DFT results

orthorhombic Ba2CuGa3Al4 (C222), Pb_Ga (5-fold site), sublattice concentration 1/9 / r2SCAN / length of lattice vector a 6.363 Å / b 6.376 Å / unit cell dimension c 11.14 Å / mean distance between the dopant and its 5 nearest neighbours 2.927 Å / ΔV/V (per-atom volumes) 2.142 %
monoclinic Hg3Se2Te (Cc) / r2SCAN / length of lattice vector a 7.726 Å / b 13.40 Å / unit cell dimension c 7.727 Å / theoretical density 7.811 g/cm^3 / average nearest-neighbor distance 2.702 Å / cell angle beta (conventional cell) 109.4 °
12R-Ba4CeMn3O12, F_O (6-fold site), sublattice concentration 1/36 / PBEsol (remark: not the ground state) / length of lattice vector a 5.758 Å / unit cell dimension c 28.59 Å / mean distance between the dopant and its 2 nearest neighbours 2.117 Å / ΔV/V (per-atom volumes) -0.077 %
tetragonal Ga3BP4 (P-4m2), Hg_Ga (site 2 of 2), sublattice concentration 1/12 / r2SCAN / length of lattice vector a 3.662 Å / unit cell dimension c 10.82 Å / mean distance between the dopant and its 4 nearest neighbours 2.470 Å / ΔV/V (per-atom volumes) 1.092 %
trigonal HfTiSe2Te2 (P3m1), P_Te (site 2 of 4), sublattice concentration 1/12 / r²SCAN+D3(BJ) / length of lattice vector a 3.750 Å / unit cell dimension c 25.27 Å / mean distance between the dopant and its 3 nearest neighbours 2.428 Å / ΔV/V (per-atom volumes) -2.144 %
cubic IrPtSi (F-43m) / r2SCAN / length of lattice vector a 5.637 Å
tetragonal Ni12Sn3Bi (P4/mmm), Zn_Ni (site 3 of 5), with 4.17% zinc / r2SCAN / length of lattice vector a 3.746 Å / unit cell dimension c 14.72 Å / mean distance between the dopant and its 12 nearest neighbours 2.624 Å / ΔV/V (per-atom volumes) 1.000 %
Ni2SnSb (P-6m2) / r2SCAN / length of lattice vector a 3.939 Å / unit cell dimension c 5.058 Å
defect chalcopyrite ZnAl2Te4 / r2SCAN / length of lattice vector a 6.042 Å / unit cell dimension c 11.90 Å; vs lab value: a = 5.904, c = 12.05 Å (defect chalcopyrite, 298 K, structure uncertain)
rhombohedral BiSbTe3 (R3m), Pb_Bi, with 25% lead / r²SCAN+D3(BJ) / length of lattice vector a 4.314 Å / unit cell dimension c 31.06 Å / mean distance between the dopant and its 6 nearest neighbours 3.188 Å / ΔV/V (per-atom volumes) -1.300 %
RuPt (P-6m2) / r2SCAN / length of lattice vector a 2.756 Å / unit cell dimension c 4.399 Å
cubic Ba2IrCuO6 (Fm-3m), Ni_Cu, sublattice concentration 1/4 / r2SCAN / length of lattice vector a 8.059 Å / mean distance between the dopant and its 6 nearest neighbours 2.081 Å / ΔV/V (per-atom volumes) -0.264 %
hexagonal Fe2Co (P-6m2) / PBEsol / length of lattice vector a 2.426 Å / unit cell dimension c 11.57 Å
ScI3, Ti substituting for Sc in a sheet, 1 in 8 / HSE06 / length of lattice vector a 7.290 Å / vertical height h between the lowest and highest atoms 3.351 Å / mean distance between the dopant and its 6 nearest neighbours 2.820 Å / relative change in area per atom -0.459 %
tetragonal Mo3B2 (P4/mbm), As_Mo (6-fold site), sublattice concentration 1/18 / r2SCAN / length of lattice vector a 6.017 Å / unit cell dimension c 3.163 Å / mean distance between the dopant and its 6 nearest neighbours 2.451 Å / ΔV/V (per-atom volumes) 0.757 %
rhombohedral RuMn3S6 (R-3), Zn_Mn (site 1 of 2), sublattice concentration 1/9 / r2SCAN (remark: not the ground state) / length of lattice vector a 6.041 Å / unit cell dimension c 16.37 Å / mean distance between the dopant and its 6 nearest neighbours 2.469 Å / ΔV/V (per-atom volumes) 0.173 %
rhombohedral Sr2IrNi (R3m) / r2SCAN / length of lattice vector a 4.178 Å / unit cell dimension c 24.39 Å
AgBiSBr2 (Cmcm) / r²SCAN+D3(BJ) / length of lattice vector a 4.049 Å / b 13.98 Å / unit cell dimension c 9.162 Å
tetragonal RhCoNiAl3 (P4mm) / PBEsol / length of lattice vector a 2.909 Å / unit cell dimension c 8.574 Å
TiSn3S6Se2 (P3m1) / r²SCAN+D3(BJ) / length of lattice vector a 3.650 Å / unit cell dimension c 23.90 Å
Ta5VPt2 (P-4m2), Al substituting for Pt, 1 in 8 / r2SCAN / length of lattice vector a 5.133 Å / unit cell dimension c 5.071 Å / mean distance between the dopant and its 12 nearest neighbours 2.821 Å / ΔV/V (per-atom volumes) -0.196 %
triclinic Fe2Co3Ni3 (P-1), Ru_Fe, sublattice concentration 1/8 / PBEsol / length of lattice vector a 2.458 Å / b 4.292 Å / unit cell dimension c 8.199 Å / mean distance between the dopant and its 12 nearest neighbours 2.497 Å / ΔV/V (per-atom volumes) 0.732 %
orthorhombic La5FeAg2 (Pbam) / PBEsol / length of lattice vector a 9.053 Å / b 12.17 Å / unit cell dimension c 4.090 Å / theoretical density 7.121 g/cm^3 / average nearest-neighbor distance 2.829 Å / shortest interatomic distance d_min 2.666 Å
Ti4AlN3 (P63/mmc), Pd substituting for Al, 25% Pd / r2SCAN / length of lattice vector a 2.979 Å / unit cell dimension c 23.34 Å / mean distance between the dopant and its 12 nearest neighbours 2.872 Å / ΔV/V (per-atom volumes) -0.366 %